DFT results

With PBEsol on r²SCAN+rVV10 geometries, we obtain for a freestanding ZrO2 membrane with (101) faces and 2 cation layers, derived from the tetragonal P42/nmc polymorph (indices based on a 3.6 × 3.6 × 5.2 Å unit cell, F substituted for 4 O per 45 Å² on each face, 2 F per O removed) (remark: not checked against measurements; the film left that phase as it relaxed, and what it became depends on the search; the phase may yet survive in DFT) a slab excess energy over the bulk crystal and isolated HF and H2O at 0 K, divided by the combined area of both faces of -1.107 J/m2, a total energy referenced to the monoclinic (P21/c) bulk crystal and isolated HF and H2O at T = 0 K of -707.1 meV per cation, a substitution energy per O replaced with 2 F, relative to the clean slab, with HF as reactant and H2O as by-product (negative if exothermic) of -1.594 eV and an abs(E_vac(top face) − E_vac(bottom face)) of 0.00 eV.